At the PBEsol on r2SCAN+rVV10 geometries level, a short-circuited metal-insulator-metal stack (metal: Mo(110), insulator: wurtzite Al$_{0.67}$Sc$_{0.33}$N(0001)) (8 cation planes thick, ordered alloy with zigzag chains of the rarer cation, bcc Mo strained to fit the film, single domain, with In in place of all the outermost cations at its top interface, polarized toward the top interface) (remark: the same calculation in HSE06 missed its lab check; an interface reacted) shows an electron barrier (interface that the polarization points away from) of 0.65 eV, an electron barrier (interface that the polarization points toward) of 0.86 eV, a hole barrier (interface that the polarization points away from) of 2.10 eV and a hole barrier (interface that the polarization points toward) of 1.89 eV. At the LDA on r2SCAN+rVV10 geometries level, an MFM capacitor at V = 0 (film: Pca21 Hf$_{0.5}$Zr$_{0.5}$O$_2$ (001), both electrodes: TiN (111) with Ti termination) (8 cation planes thick, ordered alloy, rock-salt TiN strained to fit the film, abrupt single-domain model, polarization counted from cubic fluorite, with La in place of all the outermost cations and 1/2 O removed for each outermost cation at its top interface, polarized toward the top interface) (remark: the same calculation in HSE06 missed its lab check; sensitive to spin) shows an electron barrier (interface that the polarization points away from) of 0.71 eV, an electron barrier (interface that the polarization points toward) of 0.80 eV, a hole barrier (interface that the polarization points away from) of 3.27 eV and a hole barrier (interface that the polarization points toward) of 3.18 eV. At the RPBE on r2SCAN+rVV10 geometries level, an orthorhombic (Pca2_1) HfO$_2$(001) ferroelectric capacitor with Mo(110) electrodes at zero bias (8 cation planes thick, bcc Mo strained to fit the film, abrupt single-domain model, polarization counted from cubic fluorite, with 1/2 O removed for each outermost cation at its top interface, polarized toward the top interface) (remark: the same calculation in HSE06 missed its lab check) shows an electron barrier (interface that the polarization points away from) of 1.62 eV, an electron barrier (interface that the polarization points toward) of 0.92 eV, a hole barrier (interface that the polarization points away from) of 2.90 eV and a hole barrier (interface that the polarization points toward) of 3.61 eV. According to PBEsol on r2SCAN+rVV10 geometries, a shorted MFM stack of CoSi$_2$(110)/o-Hf$_{0.5}$Zr$_{0.5}$O$_2$(001) (Pca21)/CoSi$_2$(110) (8-cation-layer single-domain film, chemically ordered alloy, fluorite-type CoSi$_2$ electrodes strained to match it, atomically abrupt interfaces, cubic fluorite as the polarization reference) (remark: the same calculation in HSE06 missed its lab check) has an electron barrier (interface that the polarization points toward) of 1.71 eV. According to RPBE on r2SCAN+rVV10 geometries, an MFM capacitor at V = 0 (film: Pca21 Hf$_{0.5}$Zr$_{0.5}$O$_2$ (001), both electrodes: TaN (111) with Ta termination) (abrupt-interface monodomain model, ordered alloy 8 cation planes thick, TaN (rock salt) epitaxially strained to the film, P vs. cubic fluorite, added F coverage of 1/2 per outermost cation at the upper interface, P toward the lower interface) (remark: the same calculation in HSE06 missed its lab check; an electrode reconstructed) has an electron barrier (interface that the polarization points away from) of 1.18 eV, an electron barrier (interface that the polarization points toward) of 1.61 eV, a hole barrier (interface that the polarization points away from) of 2.99 eV and a hole barrier (interface that the polarization points toward) of 2.55 eV. According to PBEsol on r2SCAN+rVV10 geometries, a shorted Hf$_{0.5}$Zr$_{0.5}$O$_2$-based FeCAP (Pca21 phase, (111) orientation) with Pt(111) electrodes (6 cation planes thick, ordered alloy, fcc Pt strained to fit the film, abrupt single-domain model, polarization counted from cubic fluorite, with Y in place of all the outermost cations and 1/2 O removed for each outermost cation at its top interface, polarized toward the top interface) (remark: the same calculation in HSE06 missed its lab check; an electrode reconstructed) has an electron barrier (interface that the polarization points away from) of 2.07 eV, an electron barrier (interface that the polarization points toward) of 2.40 eV, a hole barrier (interface that the polarization points away from) of 1.89 eV and a hole barrier (interface that the polarization points toward) of 1.56 eV. At the TASK on r2SCAN+rVV10 geometries level, a shorted capacitor of wurtzite Al0.67Sc0.33N (0001) between W(110) electrodes (10 cation planes thick, ordered alloy with zigzag chains of the rarer cation, bcc W strained to fit the film, abrupt single-domain model) (remark: the same calculation in HSE06 missed its lab check) shows an electron barrier (interface that the polarization points away from) of 1.30 eV, an electron barrier (interface that the polarization points toward) of 1.86 eV, a hole barrier (interface that the polarization points away from) of 2.68 eV and a hole barrier (interface that the polarization points toward) of 2.12 eV. At the LDA on r2SCAN+rVV10 geometries level, a shorted Hf$_{0.5}$Zr$_{0.5}$O$_2$-based FeCAP (Pca21 phase, (111) orientation) with Ir(111) electrodes (6 cation planes thick, ordered alloy, fcc Ir strained to fit the film, abrupt single-domain model, polarization counted from cubic fluorite, with 1/2 N added for each outermost cation at its top interface, polarized toward the top interface) (remark: the same calculation in HSE06 missed its lab check) shows an electron barrier (interface that the polarization points away from) of 1.79 eV, an electron barrier (interface that the polarization points toward) of 1.94 eV, a hole barrier (interface that the polarization points away from) of 2.18 eV and a hole barrier (interface that the polarization points toward) of 2.03 eV. At the PBEsol on r2SCAN+rVV10 geometries level, an orthorhombic (Pca2_1) Hf$_{0.5}$Zr$_{0.5}$O$_2$(001) ferroelectric capacitor with W(110) electrodes at zero bias (8 cation layers thick, ordered cation sublattice, bcc W matched to the film's in-plane cell, single-domain model with abrupt interfaces, polarization taken relative to cubic fluorite, Nb-substituted first electrode plane at the top interface, polarization pointing toward that interface) (remark: the same calculation in HSE06 missed its lab check) shows an electron barrier (interface that the polarization points away from) of 1.21 eV, an electron barrier (interface that the polarization points toward) of 1.01 eV, a hole barrier (interface that the polarization points away from) of 2.84 eV and a hole barrier (interface that the polarization points toward) of 3.04 eV. At the TASK on r2SCAN+rVV10 geometries level, a shorted capacitor of tetragonal (P4mm) BaTiO3 (001) between Pt(001) electrodes (17 cation planes thick, ending in BaO, fcc Pt strained to fit the film, abrupt single-domain model, with Pb in place of all the outermost cations at its top interface, polarized away from the top interface) (remark: the same calculation in HSE06 missed its lab check) shows an electron barrier (interface that the polarization points away from) of 1.04 eV, an electron barrier (interface that the polarization points toward) of 1.37 eV, a hole barrier (interface that the polarization points away from) of 1.59 eV and a hole barrier (interface that the polarization points toward) of 1.26 eV. At the HSE06 band edges on the r2SCAN+rVV10 line-up level, an orthorhombic (Pca2_1) ZrO$_2$(001) ferroelectric capacitor with Mo(110) electrodes at zero bias (8 cation planes thick, bcc Mo strained to fit the film, abrupt single-domain model, polarization counted from cubic fluorite, with 1/2 O removed for each outermost cation at its top interface, polarized toward the top interface) (remark: this method missed its lab check) shows an electron barrier (interface that the polarization points away from) of 1.79 eV, an electron barrier (interface that the polarization points toward) of 1.45 eV, a hole barrier (interface that the polarization points away from) of 3.77 eV and a hole barrier (interface that the polarization points toward) of 4.11 eV. At the PBEsol on r2SCAN+rVV10 geometries level, an orthorhombic (Pca2_1) Hf$_{0.5}$Zr$_{0.5}$O$_2$(111) ferroelectric capacitor with Ru(0001) electrodes at zero bias (6 cation monolayers, chemically ordered alloy, epitaxially strained hcp Ru, ideal abrupt monodomain, nonpolar reference cubic fluorite, Nb substituted for the electrode metal in the plane next to the film at the top interface, P pointing toward the bottom, away from the top interface) (remark: the same calculation in HSE06 missed its lab check) shows an electron barrier (interface that the polarization points away from) of 0.79 eV, an electron barrier (interface that the polarization points toward) of 1.73 eV, a hole barrier (interface that the polarization points away from) of 3.24 eV and a hole barrier (interface that the polarization points toward) of 2.31 eV. According to PBEsol on r2SCAN+rVV10 geometries, a shorted capacitor of polar (Pca21) Hf0.5Zr0.5O2 (001) between Mo(110) electrodes (8 cation planes thick, ordered alloy, at +1% biaxial strain, bcc Mo strained to fit the film, abrupt single-domain model, polarization counted from cubic fluorite) (remark: the same calculation in HSE06 missed its lab check) has an electron barrier (interface that the polarization points toward) of 1.10 eV. At the PBEsol with a finer k-mesh on r2SCAN+rVV10 geometries level, a wurtzite-type Al$_{0.67}$Sc$_{0.33}$N(0001) capacitor with Ti-terminated TiN(111) electrodes at zero bias (8 cation planes thick, ordered alloy with zigzag chains of the rarer cation, rock-salt TiN strained to fit the film, single domain, with Y in place of all the outermost cations at its top interface, polarized away from the top interface) (remark: the same calculation in HSE06 missed its lab check; the electrode is strained by up to 5.6%; carriers spilled into the film in r2SCAN+rVV10, so barriers and fields reflect a pinned band edge, not the interface) shows an electron barrier (interface that the polarization points away from) of -0.70 eV, an electron barrier (interface that the polarization points toward) of 1.65 eV, a hole barrier (interface that the polarization points away from) of 3.74 eV and a hole barrier (interface that the polarization points toward) of 1.39 eV. According to spin-polarized r2SCAN+rVV10 on geometries relaxed without spin, a shorted MFM stack of RuAl(110)/o-Hf$_{0.5}$Zr$_{0.5}$O$_2$(001) (Pca21)/RuAl(110) (8 cation planes thick, ordered alloy, CsCl-type RuAl strained to fit the film, abrupt single-domain model, polarization counted from cubic fluorite, with 1 O added for each outermost cation at its top interface, polarized away from the top interface) (remark: the same calculation in HSE06 missed its lab check; an electrode reconstructed) has an electron barrier (interface that the polarization points away from) of 1.69 eV, an electron barrier (interface that the polarization points toward) of 1.75 eV, a hole barrier (interface that the polarization points away from) of 2.93 eV and a hole barrier (interface that the polarization points toward) of 2.87 eV. At the RPBE on r2SCAN+rVV10 geometries level, an orthorhombic (Pca2_1) HfO$_2$(001) ferroelectric capacitor with W(110) electrodes at zero bias (8 cation planes thick, bcc W strained to fit the film, abrupt single-domain model, polarization counted from cubic fluorite, with 1/2 H added for each outermost cation at its top interface, polarized away from the top interface) (remark: the same calculation in HSE06 missed its lab check) shows an electron barrier (interface that the polarization points away from) of 1.87 eV, an electron barrier (interface that the polarization points toward) of 2.17 eV, a hole barrier (interface that the polarization points away from) of 2.71 eV and a hole barrier (interface that the polarization points toward) of 2.41 eV.